DFT results

NbFeOsGa in F-43m was studied in r2SCAN meta-GGA, where its ΔH$_{f}$ equals -0.19 eV atom⁻¹.
Within r2SCAN+rVV10, barium tin telluride (BaSn$_{2}$Te$_{3}$) in P$\bar{3}$m1 is found to have a shortest Sn–Te distance of 3.21 angstrom and a shortest Ba–Te distance of 3.45 angstrom.
Within r2SCAN meta-GGA, Nb$_{5}$W$_{4}$Fe intermetallic in P4/mmm is found to have a shortest Nb–Fe distance of 2.73 angstrom and a shortest Nb–W distance of 2.78 angstrom.
Within r2SCAN+rVV10, C$_{5}$H$_{11}$NO$_{5}$ in Cc is found to have a theoretical VBM–CBM gap of 5.60 eV.
Within r2SCAN meta-GGA, Ca$_{4}$YIn$_{5}$ intermetallic in P4/mmm is found to have a shortest Y–In distance of 3.26 angstrom and a shortest Ca–In distance of 3.31 angstrom.
Within r2SCAN + SOC, B$_{2}$C$_{2}$Sr in I4/mcm is found to have a r2SCAN gap with SOC of 0.55 eV.
Within r2SCAN+U, As$_{2}$Ba$_{2}$CuO$_{8}$ in P$\bar{1}$ is found to have a main component V$_{zz}$ of the EFG tensor at Ba of 7.54 ×10²¹ V/m², a barium electric field gradient (EFG) asymmetry parameter of 0.93, a magnitude of C$_{Q}$(Ba) of 43.0 MHz, a highest Ba NQR frequency of 24.4 MHz, a main component V$_{zz}$ of the EFG tensor at Cu of -8.04 ×10²¹ V/m² and a copper electric field gradient (EFG) asymmetry parameter of 0.02.
Within r2SCAN meta-GGA, Sr2H3I in P-3m1 is found to have an elastic stiffness C11 of 69.6 GPa, an elastic stiffness C12 of 23.9 GPa, an elastic stiffness C13 of 14.6 GPa, an elastic stiffness C33 of 67.5 GPa, an elastic stiffness C44 of 23.1 GPa and an elastic stiffness C14 of 9.7 GPa.
Within GW (G0W0@HSE06), CuIn$_{3}$Sb$_{2}$Te$_{2}$ in P$\bar{4}$m2 is found to have a quasiparticle renormalization factor Z at the VBM of 0.74 and a spectral weight of the quasiparticle peak at the CBM of 0.77.
EuGdAgTe3 in P21/m was studied in r2SCAN+rVV10, where its average QTAIM atomic volume of Ag equals 20.9 Å3, its average QTAIM atomic volume of Eu equals 22.0 Å3, its average QTAIM atomic volume of Gd equals 18.5 Å3 and its average QTAIM atomic volume of Te equals 41.2 Å3.
SrCaSi2P4 in I-4 was studied in r2SCAN meta-GGA, where its occupation n_3p per Si atom equals 2.5, its occupation n_3p per P atom equals 4.2 and its VBM-referenced center of mass of the occupied P 3p partial DOS equals -2.72 eV.
Within r2SCAN+U, chromium niobium oxide (CrNbO$_{4}$) in Pbcn is found to have a main component V$_{zz}$ of the EFG tensor at Cr of -0.86 ×10²¹ V/m², a chromium electric field gradient (EFG) asymmetry parameter of 0.62, a magnitude of C$_{Q}$(Cr) of 3.11 MHz, a highest Cr NQR frequency of 1.65 MHz, a main component V$_{zz}$ of the EFG tensor at Nb of -3.83 ×10²¹ V/m² and a niobium electric field gradient (EFG) asymmetry parameter of 0.99.
CrPd4 in I4/m was studied in r2SCAN meta-GGA, where its main component V$_{zz}$ of the EFG tensor at Cr equals 0.45 ×10²¹ V/m², its chromium electric field gradient (EFG) asymmetry parameter equals 0.00, its magnitude of C$_{Q}$(Cr) equals 1.61 MHz, its highest Cr NQR frequency equals 0.807 MHz, its main component V$_{zz}$ of the EFG tensor at Pd equals 2.78 ×10²¹ V/m² and its palladium electric field gradient (EFG) asymmetry parameter equals 0.82.
Within r2SCAN meta-GGA, KAl3Ge2O9 in P63/mmc is found to have an energy above the ground-state hull of 0.0 meV atom⁻¹, a cohesive energy per atom of 5.63 eV atom⁻¹ and a mass density of 3.62 g/cm^3.
BiO$_{9}$RhSe$_{3}$ in P2$_{1}$2$_{1}$2$_{1}$ was studied in r2SCAN meta-GGA, where its electron effective mass for density of states calculations equals 1.8 mₑ, its electron effective density of states (Nc) at 300 K equals 6e+19 cm^-3, its energy separation between the two lowest conduction bands equals 0.09 eV, its effective mass of a hole (m*$_{h}$) equals 17 mₑ, its hole density-of-states effective mass equals 13 mₑ and its effective DOS N$_{v}$ (T = 300 K) equals 1.2e+21 cm^-3.
Within r2SCAN meta-GGA, lanthanum magnesium hafnium oxide (La$_{8}$MgHf$_{4}$O$_{20}$) in Pm is found to have a shortest Hf–O distance of 1.93 angstrom, a shortest Mg–O distance of 2.00 angstrom and a shortest La–O distance of 2.30 angstrom.
CePuAl4 in F-43m was studied in r2SCAN meta-GGA, where its ΔH$_{f}$ equals -0.50 eV atom⁻¹.
Within r2SCAN meta-GGA, Ag$_{5}$Au$_{6}$Zn intermetallic in Cmmm is found to have an imaginary dielectric function ε$_{2}$ (interband only) at 3 eV of 7.0 and an imaginary dielectric function ε$_{2}$ (interband only) at 5 eV of 4.4.
Within r2SCAN meta-GGA, Tl2Mn2InS6 in C2/m is found to have a J$_{s}$ of 0.32 T and a DOS spin polarization at E$_{F}$ of 100 %.
Within r2SCAN meta-GGA, VRhAu intermetallic in Cmcm is found to have a main component V$_{zz}$ of the EFG tensor at V of -2.74 ×10²¹ V/m², a vanadium electric field gradient (EFG) asymmetry parameter of 0.04, a magnitude of C$_{Q}$(V) of 3.45 MHz, a highest V NQR frequency of 0.739 MHz, a main component V$_{zz}$ of the EFG tensor at Rh of 6.33 ×10²¹ V/m² and a rhodium electric field gradient (EFG) asymmetry parameter of 0.39.
sodium cerium tin selenide (Na$_{3}$CeSn$_{2}$Se$_{6}$) in C2/m was studied in r2SCAN+rVV10, where its occupation n_5d per Ce atom equals 2.1, its occupation n_4f per Ce atom equals 1.0, its Ce 4f-band center vs. E$_{F}$ (occupied states) equals -1.01 eV, its occupation n_5s per Sn atom equals 1.7, its Sn 5s-band center vs. E$_{F}$ (occupied states) equals -5.83 eV and its occupation n_5p per Sn atom equals 1.8.
C$_{8}$H$_{10}$CuN$_{4}$O$_{6}$ in P$\bar{1}$ was studied in r2SCAN+rVV10, where its spin splitting between the valence band edges equals 0.02 eV and its onset of opposite-spin states above the bottom of the conduction band equals 1.19 eV.
Within r2SCAN meta-GGA, NbVNiPt intermetallic in Pmmm is found to have a DOS at the Fermi level (SOC included) of 0.71 per eV per atom and an E$_{coh}$ (SOC) of 5.60 eV atom⁻¹.
Within r2SCAN+rVV10, C$_{22}$H$_{18}$CuN$_{10}$O$_{14}$S$_{4}$ in P$\bar{1}$ is found to have a mean net atomic charge of Cu from Bader analysis of 1.25 e, a mean net atomic charge of C from Bader analysis of 0.23 e, a mean net atomic charge of O from Bader analysis of -0.58 e, a mean net atomic charge of N from Bader analysis of -0.09 e, a mean net atomic charge of H from Bader analysis of 0.09 e and a mean net atomic charge of S from Bader analysis of 0.27 e.